Task: estimate the scalar-relativistic Hartree-Fock result for a pair of neutral C and Xe atoms in vacuum (lowest-energy electronic solution found, vs. two non-interacting atoms) (remark: not checked against measurements).
Answer: pair interaction energy at an interatomic distance of 1 Å 75.42 eV, pair interaction energy at an interatomic distance of 1.1 Å 49.87 eV, pair interaction energy at an interatomic distance of 1.2 Å 32.77 eV, pair interaction energy at an interatomic distance of 1.3 Å 21.54 eV, pair interaction energy at an interatomic distance of 1.4 Å 14.25 eV and pair interaction energy at an interatomic distance of 1.5 Å 9.551 eV

Task: estimate the scalar-relativistic MP2 result for a pair of neutral Mg and Cd atoms in vacuum (lowest-energy electronic solution found, vs. two non-interacting atoms) (remark: not checked against measurements).
Answer: pair interaction energy at an interatomic distance of 1.8 Å 5.554 eV, pair interaction energy at an interatomic distance of 2 Å 2.986 eV, pair interaction energy at an interatomic distance of 2.2 Å 1.585 eV, pair interaction energy at an interatomic distance of 2.4 Å 0.814 eV, pair interaction energy at an interatomic distance of 2.6 Å 0.394 eV and pair interaction energy at an interatomic distance of 2.8 Å 0.168 eV

Task: estimate the scalar-relativistic MP2 result for an isolated pair of neutral Rb and Tl atoms (lowest electronic state found, relative to the separate atoms) (remark: not checked against measurements; lacks spin-orbit coupling, which matters here).
Answer: pair interaction energy at an interatomic distance of 3 Å -0.095 eV

Task: estimate the scalar-relativistic CCSD(T) result for a pair of neutral Cl and Os atoms in vacuum (lowest-energy electronic solution found, vs. two non-interacting atoms) (remark: not checked against measurements; lacks spin-orbit coupling, which matters here).
Answer: pair interaction energy at an interatomic distance of 1.6 Å 4.579 eV, pair interaction energy at an interatomic distance of 1.8 Å -0.997 eV and pair interaction energy at an interatomic distance of 2 Å -2.833 eV

Task: estimate the scalar-relativistic LDA result for a pair of neutral O and Hg atoms in vacuum (lowest-energy electronic solution found, vs. two non-interacting atoms) (remark: not checked against measurements).
Answer: pair interaction energy at an interatomic distance of 0.2 Å 9999.7 eV, pair interaction energy at an interatomic distance of 0.25 Å 6196.7 eV, pair interaction energy at an interatomic distance of 0.3 Å 4005.8 eV, pair interaction energy at an interatomic distance of 0.35 Å 2687.2 eV, pair interaction energy at an interatomic distance of 0.4 Å 1874.1 eV and pair interaction energy at an interatomic distance of 0.45 Å 1346.3 eV

Task: estimate the scalar-relativistic PBE0 result for a pair of neutral N and W atoms in vacuum (lowest-energy electronic solution found, vs. two non-interacting atoms) (remark: not checked against measurements; lacks spin-orbit coupling, which matters here).
Answer: pair interaction energy at an interatomic distance of 0.8 Å 134.0 eV, pair interaction energy at an interatomic distance of 0.9 Å 74.27 eV, pair interaction energy at an interatomic distance of 1 Å 40.07 eV, pair interaction energy at an interatomic distance of 1.1 Å 20.04 eV, pair interaction energy at an interatomic distance of 1.2 Å 8.094 eV and pair interaction energy at an interatomic distance of 1.3 Å 0.999 eV

Task: estimate the scalar-relativistic ωB97M-V result for a pair of neutral Sc and Xe atoms in vacuum (lowest-energy electronic solution found, vs. two non-interacting atoms) (remark: not checked against measurements).
Answer: pair interaction energy at an interatomic distance of 1.2 Å 92.10 eV, pair interaction energy at an interatomic distance of 1.3 Å 65.57 eV, pair interaction energy at an interatomic distance of 1.4 Å 47.11 eV, pair interaction energy at an interatomic distance of 1.5 Å 33.55 eV, pair interaction energy at an interatomic distance of 1.6 Å 24.01 eV and pair interaction energy at an interatomic distance of 1.8 Å 12.41 eV

Q: What does scalar-relativistic PBE0 give for a pair of neutral Fe and Kr atoms in vacuum (lowest-energy electronic solution found, vs. two non-interacting atoms) (remark: not checked against measurements)?
A: The pair interaction energy at an interatomic distance of 0.25 Å is 9658.4 eV, the pair interaction energy at an interatomic distance of 0.3 Å is 6375.5 eV, the pair interaction energy at an interatomic distance of 0.35 Å is 4277.9 eV, the pair interaction energy at an interatomic distance of 0.4 Å is 2920.6 eV, the pair interaction energy at an interatomic distance of 0.45 Å is 2073.2 eV and the pair interaction energy at an interatomic distance of 0.5 Å is 1522.3 eV.

Q: What does scalar-relativistic r2SCAN give for a pair of neutral Li and Lu atoms in vacuum (lowest-energy electronic solution found, vs. two non-interacting atoms) (remark: not checked against measurements)?
A: The pair interaction energy at an interatomic distance of 0.9 Å is 49.27 eV, the pair interaction energy at an interatomic distance of 1 Å is 32.27 eV, the pair interaction energy at an interatomic distance of 1.1 Å is 21.27 eV, the pair interaction energy at an interatomic distance of 1.2 Å is 14.15 eV, the pair interaction energy at an interatomic distance of 1.3 Å is 9.546 eV and the pair interaction energy at an interatomic distance of 1.4 Å is 6.543 eV.

Task: estimate the scalar-relativistic LDA result for a pair of neutral Al and P atoms in vacuum (lowest-energy electronic solution found, vs. two non-interacting atoms) (remark: not checked against measurements).
Answer: pair interaction energy at an interatomic distance of 0.4 Å 945.1 eV, pair interaction energy at an interatomic distance of 0.45 Å 729.3 eV, pair interaction energy at an interatomic distance of 0.5 Å 544.1 eV, pair interaction energy at an interatomic distance of 0.6 Å 305.0 eV, pair interaction energy at an interatomic distance of 0.7 Å 180.6 eV and pair interaction energy at an interatomic distance of 0.8 Å 112.9 eV

Task: estimate the scalar-relativistic r2SCAN result for a pair of neutral P and Ga atoms in vacuum (lowest-energy electronic solution found, vs. two non-interacting atoms) (remark: not checked against measurements).
Answer: pair interaction energy at an interatomic distance of 0.2 Å 8828.4 eV, pair interaction energy at an interatomic distance of 0.25 Å 5519.4 eV, pair interaction energy at an interatomic distance of 0.3 Å 3588.9 eV, pair interaction energy at an interatomic distance of 0.35 Å 2412.8 eV, pair interaction energy at an interatomic distance of 0.4 Å 1686.0 eV and pair interaction energy at an interatomic distance of 0.45 Å 1222.7 eV

Task: estimate the scalar-relativistic r2SCAN result for a pair of neutral Os and Pt atoms in vacuum (lowest-energy electronic solution found, vs. two non-interacting atoms) (remark: not checked against measurements).
Answer: pair interaction energy at an interatomic distance of 1 Å 310.2 eV

Task: estimate the scalar-relativistic PBE0 result for a pair of neutral F and V atoms in vacuum (lowest-energy electronic solution found, vs. two non-interacting atoms) (remark: not checked against measurements).
Answer: pair interaction energy at an interatomic distance of 0.4 Å 897.1 eV, pair interaction energy at an interatomic distance of 0.45 Å 649.3 eV, pair interaction energy at an interatomic distance of 0.5 Å 466.5 eV, pair interaction energy at an interatomic distance of 0.6 Å 243.9 eV, pair interaction energy at an interatomic distance of 0.7 Å 133.9 eV and pair interaction energy at an interatomic distance of 0.8 Å 77.44 eV

Q: What does scalar-relativistic MP2 give for a pair of neutral Zn and Tc atoms in vacuum (lowest-energy electronic solution found, vs. two non-interacting atoms) (remark: not checked against measurements)?
A: The pair interaction energy at an interatomic distance of 1.3 Å is 35.41 eV, the pair interaction energy at an interatomic distance of 1.4 Å is 23.37 eV, the pair interaction energy at an interatomic distance of 1.5 Å is 15.23 eV, the pair interaction energy at an interatomic distance of 1.6 Å is 9.691 eV, the pair interaction energy at an interatomic distance of 1.8 Å is 3.781 eV and the pair interaction energy at an interatomic distance of 2 Å is 1.532 eV.

Q: What does scalar-relativistic Hartree-Fock give for an isolated pair of neutral Na atoms (lowest electronic state found, relative to the separate atoms) (remark: not checked against measurements)?
A: The pair interaction energy at an interatomic distance of 1.4 Å is 6.684 eV, the pair interaction energy at an interatomic distance of 1.5 Å is 4.842 eV, the pair interaction energy at an interatomic distance of 1.6 Å is 3.638 eV, the pair interaction energy at an interatomic distance of 1.8 Å is 2.222 eV, the pair interaction energy at an interatomic distance of 2 Å is 1.416 eV and the pair interaction energy at an interatomic distance of 2.2 Å is 0.882 eV.

Q: What does scalar-relativistic r2SCAN give for an isolated pair of neutral F and Ir atoms (lowest electronic state found, relative to the separate atoms) (remark: not checked against measurements; lacks spin-orbit coupling, which matters here)?
A: The pair interaction energy at an interatomic distance of 1.4 Å is 1.862 eV, the pair interaction energy at an interatomic distance of 1.5 Å is -1.399 eV and the pair interaction energy at an interatomic distance of 1.6 Å is -3.067 eV.

Q: What does scalar-relativistic LDA give for a pair of neutral Ge and Xe atoms in vacuum (lowest-energy electronic solution found, vs. two non-interacting atoms) (remark: not checked against measurements)?
A: The pair interaction energy at an interatomic distance of 1.3 Å is 60.54 eV, the pair interaction energy at an interatomic distance of 1.4 Å is 41.71 eV, the pair interaction energy at an interatomic distance of 1.5 Å is 28.70 eV, the pair interaction energy at an interatomic distance of 1.6 Å is 19.65 eV, the pair interaction energy at an interatomic distance of 1.8 Å is 8.976 eV and the pair interaction energy at an interatomic distance of 2 Å is 3.824 eV.

Task: estimate the scalar-relativistic LDA result for a pair of neutral Nb and Sb atoms in vacuum (lowest-energy electronic solution found, vs. two non-interacting atoms) (remark: not checked against measurements).
Answer: pair interaction energy at an interatomic distance of 1.4 Å 46.97 eV, pair interaction energy at an interatomic distance of 1.5 Å 30.44 eV, pair interaction energy at an interatomic distance of 1.6 Å 18.96 eV, pair interaction energy at an interatomic distance of 1.8 Å 6.022 eV, pair interaction energy at an interatomic distance of 2 Å -0.515 eV and pair interaction energy at an interatomic distance of 2.2 Å -3.190 eV

Task: estimate the scalar-relativistic ωB97M-V result for an isolated pair of neutral Ru and Rh atoms (lowest electronic state found, relative to the separate atoms) (remark: not checked against measurements).
Answer: pair interaction energy at an interatomic distance of 1.3 Å 38.74 eV, pair interaction energy at an interatomic distance of 1.4 Å 21.97 eV, pair interaction energy at an interatomic distance of 1.5 Å 12.04 eV, pair interaction energy at an interatomic distance of 1.6 Å 6.122 eV, pair interaction energy at an interatomic distance of 1.8 Å 0.468 eV and pair interaction energy at an interatomic distance of 2 Å -1.414 eV

Task: estimate the scalar-relativistic MP2 result for an isolated pair of neutral O and Cl atoms (lowest electronic state found, relative to the separate atoms) (remark: not checked against measurements).
Answer: pair interaction energy at an interatomic distance of 1.4 Å -2.222 eV

Task: estimate the scalar-relativistic Hartree-Fock result for a pair of neutral B and Ni atoms in vacuum (lowest-energy electronic solution found, vs. two non-interacting atoms) (remark: not checked against measurements).
Answer: pair interaction energy at an interatomic distance of 1.4 Å 4.010 eV

Task: estimate the scalar-relativistic r2SCAN result for an isolated pair of neutral Mg and Y atoms (lowest electronic state found, relative to the separate atoms) (remark: not checked against measurements).
Answer: pair interaction energy at an interatomic distance of 3 Å -0.254 eV

Q: What does scalar-relativistic ωB97M-V give for a pair of neutral Rb and Hg atoms in vacuum (lowest-energy electronic solution found, vs. two non-interacting atoms) (remark: not checked against measurements)?
A: The pair interaction energy at an interatomic distance of 0.8 Å is 670.2 eV, the pair interaction energy at an interatomic distance of 0.9 Å is 413.6 eV, the pair interaction energy at an interatomic distance of 1 Å is 260.2 eV, the pair interaction energy at an interatomic distance of 1.1 Å is 167.8 eV, the pair interaction energy at an interatomic distance of 1.2 Å is 110.8 eV and the pair interaction energy at an interatomic distance of 1.3 Å is 74.64 eV.

Task: estimate the scalar-relativistic MP2 result for a pair of neutral Ge and W atoms in vacuum (lowest-energy electronic solution found, vs. two non-interacting atoms) (remark: not checked against measurements; lacks spin-orbit coupling, which matters here).
Answer: pair interaction energy at an interatomic distance of 1.8 Å 1.745 eV, pair interaction energy at an interatomic distance of 2 Å -1.721 eV and pair interaction energy at an interatomic distance of 2.2 Å -2.954 eV